Calculated properties

GaN (gallium(III) nitride), interstitial Cl ($\mathrm{Cl_{i}}$), charge +1 by DFT-HSE06 (remark: rough, as a distortion around the defect is nearly unstable) -> on-site force constant of Cl along the softest direction 4.0 eV/Å², on-site force constant of Cl along the intermediate principal axis 16.7 eV/Å², Cl self-force constant along the stiffest principal axis 39.7 eV/Å²
3C-carborundum, Cl-on-C substitution ($\mathrm{Cl_{C}}$), charge +2, 1 unpaired electron by DFT-PBEsol (remark: from a small supercell, whose images affect the defect strongly) -> onsite force constant Φ$_{ii}$ of the chlorine atom along any direction 9.5 eV/Å²